Simulation summary

## BiSb3Se2Te4, V_Se^× (next to 2 Bi and 4 Sb) in a sheet, 20-site supercell
DFT (PBE) results
ionization energy: 4.46 eV